Calculated properties

[revPBE+D3(BJ)] Ge₄H, sheet: E_vac − E_CBM = 4.22 eV
[PBEsol] InGa3P4 (P3m1), (11-20) surface, 9.9 Å film: E_vac − E_CBM = 3.85 eV
[r2SCAN] CdSe, (110) film, ~9 Å thick: E_vac − E_CBM = 4.26 eV
[PBE] herzenbergite (SnS), (010) face, 8.1 Å thick film: E_vac − E_CBM = 4.00 eV; vs measured: SnS (Pnma): electron affinity = 3.65 eV (single crystal, 300 K, XPS and IPES)
[PBE+D3] tetragonal ordered Ga₀.₈Al₀.₂P(100) (I4̄, no. 82), 8.7 Å thick film: E_vac − E_CBM = 3.28 eV
[LDA] trigonal ordered Sn₀.₂₅Si₀.₇₅(112̄0) (P3m1, no. 156), H-terminated 10.0 Å slab: E_vac − E_CBM = 3.63 eV
[PBEsol] alpha-PtO2 (P-3m1), sheet, 2 layers: E_vac − E_CBM = 5.69 eV
[r2SCAN] rutile SnO₂(110) (P4₂/mnm, no. 136), 6.8 Å thick film: E_vac − E_CBM = 6.53 eV; vs measured: SnO2 (P42/mnm): electron affinity = 4.8 eV
[PBEsol] AlN, sheet: E_vac − E_CBM = 2.46 eV
[LAK] MgTe, (10-10) film, thickness ≈ 12 Å, S substituted for the outermost Te: E_vac − E_CBM = 2.90 eV
[revPBE+D3(BJ)] CdF₂, sheet: E_vac − E_CBM = 4.70 eV
[PBE] zincblende InN(110), 3.5 Å thick film: E_vac − E_CBM = 4.24 eV; vs measured: InN (P63mc): electron affinity = 5.8 eV
[HSE06] BiSb₃Te₆, neutral Te vacancy defect (Vac_Te) (site 5 of 6) in a sheet, periodic cell with 20 atoms (remark: doubtful: the run may have ended in a false, metastable or unconverged electronic or spin state): E_vac − E_CBM = 4.25 eV
[HSE06@PBE] Ga3PAs2 (P63mc), (10-10) surface, 3.4 Å film: E_vac − E_CBM = 3.09 eV
[HSE06+D3(BJ)] rutile MgF₂(001) (P4₂/mnm, no. 136), 7.6 Å thick film: E_vac − E_CBM = 1.52 eV
[HSE06@PBE] monoclinic GeSiN₂O(010) (Cc, no. 9), 11.2 Å thick film: E_vac − E_CBM = 3.60 eV
[PBEsol] rutile (TiO₂), (110) face, 6.5 Å thick film: E_vac − E_CBM = 5.12 eV; vs measured: TiO2 (rutile, P42/mnm): electron affinity = 4 eV (single crystal, vacuum-reduced n-type, derived using Au work function 4.9 eV, Au Schottky barrier height)
[HSEsol] tetragonal ordered Zr₀.₅Ti₀.₅O₂(100) (I4̄m2, no. 119), 7.8 Å thick film: E_vac − E_CBM = 3.43 eV
[HSE06@PBE] tetragonal ordered Ga₀.₅Al₀.₅P(100) (P4̄m2, no. 115), 9.7 Å thick film: E_vac − E_CBM = 4.24 eV
[PBEsol] hexagonal KCaCO₃F(112̄0) (P6̄m2, no. 187), 12.7 Å thick film: E_vac − E_CBM = 1.69 eV
[HSE06@PBE] wurtzite CdS(112̄0) (P6₃mc, no. 186), 8.4 Å thick film: E_vac − E_CBM = 4.11 eV; vs measured: CdS (P63mc): electron affinity = 4.5 eV (n-type)
[PBEsol] c-Si(111), H-terminated 18.9 Å slab: E_vac − E_CBM = 3.97 eV
[RPBE] antifluorite Li₂Se(111) (Fm3̄m, no. 225), 17.4 Å thick film: E_vac − E_CBM = 1.09 eV
[WC] Ge2SiH, sheet, with Cl for the outermost H: E_vac − E_CBM = 4.85 eV